Simulation summary

Task: estimate the HSE06 + transition-state theory with a kT/h prefactor result for a regular Al-O bond near the interface of orthorhombic Hf0.5Zr0.5O2(100) on amorphous Al2O3 (1.1 Å into the amorphous Al2O3 from interface 1, total charge 0, reaction: Al-O + H2 → Al-H + H-O) (remark: one path at one site in one model; not checked against measurements).
Answer: log10(kf/s⁻¹) with zero-point energy correction at 125 °C 5.2, log10(kf/s⁻¹) with zero-point energy correction at 400 °C 8.6, common logarithm of the zero-point-corrected back-reaction rate in s⁻¹ at 125 °C 7.5 and common logarithm of the zero-point-corrected back-reaction rate in s⁻¹ at 400 °C 10.0

Q: What does HSE06 + transition-state theory with a kT/h prefactor give for a Si dangling bond with mixed back-bonding (two C, one N) near nitrided-SiO2-covered 4H-SiC(11-20) (0.6 Å into the 4H-SiC from interface 2, total charge 0, reaction: Si-H → H in one of that atom's back bonds) (remark: one path at one site in one model; this method missed its lab check)?
A: The log10(kf/s⁻¹) with zero-point energy correction at 125 °C is -26.4, the log10(kf/s⁻¹) with zero-point energy correction at 400 °C is -10.1, the common logarithm of the zero-point-corrected back-reaction rate in s⁻¹ at 125 °C is 8.1 and the common logarithm of the zero-point-corrected back-reaction rate in s⁻¹ at 400 °C is 10.3.

Task: estimate the HSE06 + transition-state theory with a kT/h prefactor result for a Si dangling bond (backed by three Si, a centre of the Pb family) near the interface of HfO2/SiO2/Si(110) (0.9 Å into the Si from interface 1, the upper (110) face of Si against SiO2, total charge 0, reaction: Si• + H2 → Si-H + H) (remark: one path at one site in one model; the released atom ends up bonded, not free; this method missed its lab check).
Answer: log10(kf/s⁻¹) with zero-point energy correction at 125 °C -2.4, log10(kf/s⁻¹) with zero-point energy correction at 400 °C 4.1, common logarithm of the zero-point-corrected back-reaction rate in s⁻¹ at 125 °C 2.8 and common logarithm of the zero-point-corrected back-reaction rate in s⁻¹ at 400 °C 7.2

Q: What does HSE06 + transition-state theory with a kT/h prefactor give for V_O defect in the interface region of a-HfO2 on a-InGaZnO4 (2.4 Å into the amorphous InGaZnO4 from interface 1, total charge +1, reaction: H in the O vacancy → the vacancy + H on a nearby anion) (remark: one path at one site in one model; not checked against measurements)?
A: The log10(kf/s⁻¹) with zero-point energy correction at 125 °C is -1.7 and the log10(kf/s⁻¹) with zero-point energy correction at 400 °C is 4.5.

Q: What does HSE06 + transition-state theory with a kT/h prefactor give for an oxygen vacancy close to the Si(001)–SiO2 interface in structural model 2 (0.3 Å into the amorphous SiO2 from interface 1, total charge 0, reaction: Si-Si + H2O → Si-OH + H-Si) (remark: one path at one site in one model; the bonds that change differ from those named; not checked against measurements)?
A: The log10(kf/s⁻¹) with zero-point energy correction at 125 °C is 10.4, the log10(kf/s⁻¹) with zero-point energy correction at 400 °C is 11.7, the common logarithm of the zero-point-corrected back-reaction rate in s⁻¹ at 125 °C is -12.0 and the common logarithm of the zero-point-corrected back-reaction rate in s⁻¹ at 400 °C is -1.6.

Task: estimate the HSE06 + transition-state theory with a kT/h prefactor result for V_O defect in the interface region of a-SiO2 on a-InGaZnO4 (2.2 Å into the amorphous InGaZnO4 from interface 2, total charge +2, reaction: H in the O vacancy + H on a nearby anion → the vacancy + H2) (remark: one path at one site in one model; the reactants have a lower arrangement; not checked against measurements).
Answer: log10(kf/s⁻¹) with zero-point energy correction at 125 °C -0.1 and log10(kf/s⁻¹) with zero-point energy correction at 400 °C 5.4

Q: What does HISS + transition-state theory with a kT/h prefactor give for an O vacancy near the interface of amorphous HfO2 on amorphous Al2O3 (0.9 Å into the amorphous Al2O3 from interface 1, total charge +2, reaction: H in the O vacancy + H on a nearby anion → the vacancy + H2) (remark: one path at one site in one model; the reactants have a lower arrangement; not checked against measurements)?
A: The log10(kf/s⁻¹) with zero-point energy correction at 125 °C is 10.5 and the log10(kf/s⁻¹) with zero-point energy correction at 400 °C is 11.7.

Q: What does HISS + transition-state theory with a kT/h prefactor give for an As dangling bond with one As, one Ga and one In back-bond near the Al2O3/As-terminated In0.5Ga0.5As(001) interface (1.3 Å into the In0.5Ga0.5As from interface 1, the upper As-terminated (001) face of In0.5Ga0.5As against Al2O3, total charge 0, reaction: As-H + H′2 → As-H′ + HH′) (remark: one path at one site in one model; not checked against measurements)?
A: The log10(kf/s⁻¹) with zero-point energy correction at 125 °C is -17.8, the log10(kf/s⁻¹) with zero-point energy correction at 400 °C is -5.0, the common logarithm of the zero-point-corrected back-reaction rate in s⁻¹ at 125 °C is -11.3 and the common logarithm of the zero-point-corrected back-reaction rate in s⁻¹ at 400 °C is -1.2.

Q: What does RPBE + transition-state theory with a kT/h prefactor give for a Ga dangling bond with two As and one O back-bond near the Al2O3/Ga-terminated GaAs(001) interface (0.5 Å into the GaAs from interface 2, the lower cation-terminated (001) face of GaAs against Al2O3, total charge 0, reaction: Ga-H → bare Ga + H in a nearby bond) (remark: one path at one site in one model; not checked against measurements)?
A: The log10(kf/s⁻¹) with zero-point energy correction at 125 °C is -14.1, the log10(kf/s⁻¹) with zero-point energy correction at 400 °C is -2.9, the common logarithm of the zero-point-corrected back-reaction rate in s⁻¹ at 125 °C is 11.0 and the common logarithm of the zero-point-corrected back-reaction rate in s⁻¹ at 400 °C is 12.0.

Q: What does HISS + transition-state theory with a kT/h prefactor give for an N dangling bond (backed by two Si) near the interface of Si3N4 on the polar faces of GaN (2.4 Å into the amorphous Si3N4 from interface 2, the N face, (000-1), of GaN against Si3N4, total charge 0, reaction: N• + H2 → N-H + H) (remark: one path at one site in one model; the released atom ends up bonded, not free; not checked against measurements)?
A: The log10(kf/s⁻¹) with zero-point energy correction at 125 °C is 1.5 and the log10(kf/s⁻¹) with zero-point energy correction at 400 °C is 6.4.

Q: What does HSE06 + transition-state theory with a kT/h prefactor give for near-interface regular oxygen atom, a-HfO2 on a-InGaZn4O7 (0.1 Å into the amorphous InGaZn4O7 from interface 2, total charge +1, reaction: O-H → H on another O, sought towards the channel's middle) (remark: one path at one site in one model; not checked against measurements)?
A: The log10(kf/s⁻¹) with zero-point energy correction at 125 °C is 8.1, the log10(kf/s⁻¹) with zero-point energy correction at 400 °C is 10.3, the common logarithm of the zero-point-corrected back-reaction rate in s⁻¹ at 125 °C is 7.7 and the common logarithm of the zero-point-corrected back-reaction rate in s⁻¹ at 400 °C is 10.0.

Task: estimate the HSE06 + transition-state theory with a kT/h prefactor result for V_O defect in the interface region of a-Al2O3 on a-InGaZnO4 (0.4 Å into the amorphous Al2O3 from interface 2, total charge +2, reaction: H in the O vacancy + H on a nearby anion → the vacancy + H2) (remark: one path at one site in one model; not checked against measurements).
Answer: log10(kf/s⁻¹) with zero-point energy correction at 125 °C -6.0 and log10(kf/s⁻¹) with zero-point energy correction at 400 °C 2.0

Q: What does HSE06 + transition-state theory with a kT/h prefactor give for a dangling bond of N3≡Ga• type near the SiO2 interface with both polar faces of GaN (0.7 Å into the GaN from interface 1, the Ga face, (0001), of GaN against SiO2, total charge 0, reaction: Ga• + H2O → Ga-OH + H) (remark: one path at one site in one model; the dangling bond's spin starts on another atom; the released atom ends up bonded, not free; more than one step, with one saddle converged; not checked against measurements)?
A: The log10(kf/s⁻¹) with zero-point energy correction at 125 °C is -8.9 and the log10(kf/s⁻¹) with zero-point energy correction at 400 °C is 0.2.

Task: estimate the LC-ωPBE + transition-state theory with a kT/h prefactor result for unsaturated Si bond on an Si atom bonded to one Ge, one O and one Si near the interface of HfO2/SiO2 on Si0.5Ge0.5(001) with the in-plane lattice constant of Si (0.7 Å into the Si0.5Ge0.5 from interface 1, the upper (001) face of Si0.5Ge0.5 against SiO2, total charge 0, reaction: Si• + HF → Si-F + H) (remark: one path at one site in one model; the released atom ends up bonded, not free; an end point may not be fully relaxed; not checked against measurements).
Answer: log10(kf/s⁻¹) with zero-point energy correction at 125 °C -4.3, log10(kf/s⁻¹) with zero-point energy correction at 400 °C 3.0, common logarithm of the zero-point-corrected back-reaction rate in s⁻¹ at 125 °C -14.3 and common logarithm of the zero-point-corrected back-reaction rate in s⁻¹ at 400 °C -2.9

Q: What does HSE06 + transition-state theory with a kT/h prefactor give for an O vacancy near the interface of monoclinic HfO2(001) on amorphous SiO2 (1.5 Å into the monoclinic HfO2 from interface 1, total charge +1, reaction: H in the O vacancy → the vacancy + H on a nearby anion) (remark: one path at one site in one model; not checked against measurements)?
A: The log10(kf/s⁻¹) with zero-point energy correction at 125 °C is -16.7, the log10(kf/s⁻¹) with zero-point energy correction at 400 °C is -4.3, the common logarithm of the zero-point-corrected back-reaction rate in s⁻¹ at 125 °C is 7.9 and the common logarithm of the zero-point-corrected back-reaction rate in s⁻¹ at 400 °C is 10.2.

Q: What does HISS + transition-state theory with a kT/h prefactor give for near-interface V_O, amorphous Al2O3 on 1L MoS2 (1.5 Å into the amorphous Al2O3 from interface 1, total charge +1, reaction: H in the O vacancy → the vacancy + H on a nearby anion) (remark: one path at one site in one model; may include a change elsewhere in the stack; not checked against measurements)?
A: The log10(kf/s⁻¹) with zero-point energy correction at 125 °C is -24.3, the log10(kf/s⁻¹) with zero-point energy correction at 400 °C is -8.8, the common logarithm of the zero-point-corrected back-reaction rate in s⁻¹ at 125 °C is -4.9 and the common logarithm of the zero-point-corrected back-reaction rate in s⁻¹ at 400 °C is 2.6.